Calculated properties

Mg2ZnO3(11-20) surface [P-3m1], film thickness 9.0 Å
functional: DFT-PBEsol
ionization energy: 4.81 eV

InGa4Sb5(11-20) surface [R3m], film thickness 8.9 Å
functional: DFT-PBE
ionization energy: 4.55 eV

GeSi5(100) surface [Imm2], slab thickness 3.9 Å, H-passivated
functional: DFT (LDA)
ionization energy: 5.19 eV

C(10-11) surface [R-3], slab thickness 13.4 Å, H-passivated
functional: r2SCAN+D3(BJ)-ATM
ionization energy: 3.93 eV

wurtzite GaP [P63mc], (11-20) surface, 7.8 Å film
functional: HSE06@PBE
ionization energy: 5.98 eV
experimental value: GaP (F-43m): ionisation energy = 6 eV (approximate)

antifluorite Mg2Sn [Fm-3m], (111) surface, 3.9 Å film
functional: DFT-PBEsol
ionization energy: 3.71 eV

BaCd2P2(11-20) surface [P-3m1], film thickness 6.7 Å
functional: DFT-PBE
ionization energy: 3.84 eV

ferroelectric orthorhombic HfO2(100) surface, film thickness 10.6 Å
functional: DFT-PBE
ionization energy: 7.01 eV

In2Ga4SeS5, Zn at the Ga position (site 1 of 4) in a sheet, 1/12 substitution
functional: DFT-PBEsol
ionization energy: 5.78 eV

HfTiO4 [P21212], (010) surface, 10.2 Å film
functional: DFT-PBE
ionization energy: 6.74 eV

Sr3CrN3 [P63/m], (0001) surface, 10.5 Å film
functional: DFT-PBE
remark: doubtful
ionization energy: 2.50 eV

Ge5SiP6, nanosheet
functional: HSE03
ionization energy: 5.99 eV

TiO2, (100) film, about 9 Å thick
functional: DFT-PBEsol
ionization energy: 7.71 eV

NbNO(110) surface [I4_1md], film thickness 4.2 Å
functional: DFT-PBE
ionization energy: 5.55 eV

InSb, (110)-cut slab, ca. 9 Å thick
functional: PBE+D3
ionization energy: 4.58 eV

TiGeO4(010) surface [Cmmm], film thickness 16.1 Å
functional: DFT (r2SCAN)
ionization energy: 7.95 eV